## a-In-Ga-O (cation ratio In:Ga = 1:5), Ga atom (with a share of the trapped electrons; neighbours O at 1.85, 1.86 and 1.92 Å; nearest metal Ga at 2.44 Å; 4.18 Å from the defect) at interstitial H (charge -1; as a hydroxyl; nearest metals Ga at 2.6 Å, Ga at 2.6 Å, Ga at 2.7 Å, Ga at 2.8 Å and Ga at 3.0 Å)
LAK ΔSCF on r2SCAN geometries results
remark: not checked against measurements; a learned potential made the glass; metals trap two of the electrons, and in HSE06 such forms are almost never as stable as charge +1; includes a lasting rearrangement of the glass; without the cell's charged background, about 0.2 eV higher per unit of positive charge
core-level Ga 2p binding-energy shift (relative to its element's mean in the defect-free film): -0.49 eV

## Al2O3 on In0.5Ga0.5As(110), Ga atom (bonded to 1 F at 2.02 Å and 3 As at 2.43 to 2.50 Å; bonded to the added F; 1.4 Å into the In0.5Ga0.5As from the interface) at a Ga dangling bond (backed by three As) with added F (charge 0; 0.6 Å into the In0.5Ga0.5As from the interface) in a stack
r2SCAN ΔSCF on HSE06 geometries results
remark: atoms' shifts narrowly missed their lab check; one small model of the interface; the alloy is an ordered stand-in
core-level Ga 2p binding-energy shift (relative to the mean line inside the In0.5Ga0.5As without the defect): 0.36 eV

## amorphous Ga-Zn oxide (Ga:Zn = 1:2), Ga atom (with a share of the trapped electrons; neighbours O at 1.83, 1.89 and 1.90 Å; nearest metal Zn at 2.58 Å; 1.59 Å from the defect) at an O vacancy (charge 0; the missing O was bonded to 1 Ga and 2 Zn; nearest metals Zn at 1.3 Å, Ga at 1.6 Å, Zn at 1.7 Å, Zn at 3.4 Å and Ga at 3.5 Å)
r2SCAN ΔSCF results
remark: not checked against measurements; a learned potential made the glass
core-level Ga 2p binding-energy shift (relative to its element's mean in the defect-free film): -0.48 eV

## amorphous In-Ga-Zn oxide (In:Ga:Zn = 1:4:1), Ga atom (neighbours O at 1.85, 1.86 and 1.95 Å; H at 1.61 Å; nearest metal Ga at 3.11 Å; 1.61 Å from the defect) at an O vacancy holding two H (charge +2; as one H on metal and a hydroxyl; the missing O was bonded to 2 Ga and 1 Zn; nearest metals Ga at 1.8 Å, Ga at 1.9 Å, Zn at 2.6 Å, Ga at 2.9 Å and Ga at 3.7 Å)
LAK ΔSCF on r2SCAN geometries results
remark: not checked against measurements; a learned potential made the glass; without the cell's charged background, about 0.2 eV higher per unit of positive charge
core-level Ga 2p binding-energy shift (relative to its element's mean in the defect-free film): 0.15 eV

## a-In-Ga-O (cation ratio In:Ga = 1:2), Ga atom (with a share of the trapped electrons; neighbours O at 1.84, 1.90 and 1.93 Å; nearest metal Ga at 2.62 Å; 1.62 Å from the defect) at an O vacancy with one H 2.3 Å away (charge -1; as H on metal; the missing O was bonded to 1 In and 3 Ga; the metals nearest to the vacant site are Ga at 1.6 Å, Ga at 1.7 Å, Ga at 2.3 Å, In at 2.7 Å and Ga at 3.3 Å)
LAK ΔSCF on r2SCAN geometries results
remark: not checked against measurements; a learned potential made the glass; metals trap two of the electrons, and in HSE06 such forms are almost never as stable as charge +1; without the cell's charged background, about 0.2 eV higher per unit of positive charge
core-level Ga 2p binding-energy shift (relative to its element's mean in the defect-free film): -0.62 eV

## amorphous In-Ga-Zn-O (In:Ga:Zn = 3:2:1), Ga atom (with a share of the trapped electrons; neighbours O at 1.88, 1.90 and 1.91 Å; nearest metal In at 2.68 Å; 1.76 Å from the defect) at an O vacancy (charge 0; the missing O was bonded to 1 In, 2 Ga and 1 Zn; nearest metals Ga at 1.8 Å, In at 1.8 Å, Zn at 2.5 Å, Ga at 2.5 Å and Ga at 3.5 Å)
LAK ΔSCF on r2SCAN geometries results
remark: not checked against measurements; a learned potential made the glass
core-level Ga 2p binding-energy shift (relative to its element's mean in the defect-free film): -0.20 eV

## wurtzite GaN, Cd on the Ga site next to interstitial Ga, charge +2, atom: Ga with 4 N at 1.85 to 2.06 Å, 1 Cd at 2.40 Å and 3 Ga at 2.55 to 2.66 Å, part of the defect
PBEsol ΔSCF on r2SCAN geometries results
remark: such values missed their lab check, which had only other elements
core-level Ga 2p binding-energy shift (relative to the perfect crystal): 1.69 eV

## amorphous In-Ga-Zn oxide (In:Ga:Zn = 2:3:1), Ga atom (neighbours O at 1.80, 1.81 and 1.93 Å; H at 1.65 Å; nearest metal Ga at 3.01 Å; 1.65 Å from the defect) at an O vacancy holding one H (charge +1; as H on metal; the missing O was bonded to 1 In, 2 Ga and 1 Zn; nearest metals Ga at 1.8 Å, Zn at 2.2 Å, In at 2.4 Å, Ga at 3.1 Å and Zn at 3.5 Å)
LAK ΔSCF on r2SCAN geometries results
remark: not checked against measurements; a learned potential made the glass; includes a lasting rearrangement of the glass; without the cell's charged background, about 0.2 eV higher per unit of positive charge
core-level Ga 2p binding-energy shift (relative to its element's mean in the defect-free film): 0.07 eV

## amorphous Ga-Zn oxide (Ga:Zn = 5:1), Ga atom (neighbours O at 1.80, 1.82 and 1.83 Å; H at 1.58 Å; nearest metal Ga at 3.06 Å; 1.58 Å from the defect) at an O vacancy with one H 4.0 Å away (charge +1; as H on metal; the missing O was bonded to 3 Ga; the metals nearest to the vacant site are Ga at 1.7 Å, Ga at 2.1 Å, Ga at 2.4 Å, Ga at 3.0 Å and Ga at 3.4 Å)
HSE06 ΔSCF on r2SCAN geometries results
remark: not checked against measurements; a learned potential made the glass; includes a lasting rearrangement of the glass; without the cell's charged background, about 0.2 eV higher per unit of positive charge
core-level Ga 2p binding-energy shift (relative to its element's mean in the defect-free film): 0.23 eV

## a-Ga-Zn-O (cation ratio Ga:Zn = 1:1), Ga atom (with a share of the trapped electrons; neighbours O at 1.89, 1.89 and 1.90 Å; nearest metal Zn at 2.51 Å; 3.22 Å from the defect) at interstitial H (charge -1; as a hydroxyl; nearest metals Zn at 2.5 Å, Ga at 2.5 Å, Zn at 2.5 Å, Ga at 2.6 Å and Ga at 3.0 Å)
r2SCAN ΔSCF results
remark: not checked against measurements; a learned potential made the glass; metals trap two of the electrons; includes a lasting rearrangement of the glass; without the cell's charged background, about 0.2 eV higher per unit of positive charge
core-level Ga 2p binding-energy shift (relative to its element's mean in the defect-free film): -0.96 eV

## amorphous In-Ga-Zn-O (In:Ga:Zn = 1:2:1), Ga atom (with a share of the trapped electrons; neighbours O at 1.90, 1.92 and 1.93 Å; nearest metal Zn at 2.49 Å; 1.69 Å from the defect) at an O vacancy (charge 0; the missing O was bonded to 2 Ga and 1 Zn; nearest metals Zn at 1.6 Å, Ga at 1.7 Å, Ga at 2.3 Å, Ga at 2.8 Å and Zn at 3.7 Å)
r2SCAN ΔSCF results
remark: not checked against measurements; a learned potential made the glass
core-level Ga 2p binding-energy shift (relative to its element's mean in the defect-free film): -0.66 eV

## amorphous In-Ga-Zn-O (In:Ga:Zn = 3:1:1), Ga atom (with a share of the trapped electrons; neighbours O at 1.87, 1.94 and 2.11 Å; nearest metal Zn at 2.33 Å; 1.09 Å from the defect) at an O vacancy with one H 3.9 Å away (charge -1; as H on metal; the missing O was bonded to 2 In and 1 Zn; the metals nearest to the vacant site are Ga at 1.1 Å, Zn at 1.8 Å, Zn at 2.0 Å, In at 3.3 Å and Zn at 3.4 Å)
r2SCAN ΔSCF results
remark: not checked against measurements; a learned potential made the glass; it may ionize in a larger cell; metals trap two of the electrons, and in HSE06 such forms are almost never as stable as charge +1; without the cell's charged background, about 0.2 eV higher per unit of positive charge
core-level Ga 2p binding-energy shift (relative to its element's mean in the defect-free film): -0.30 eV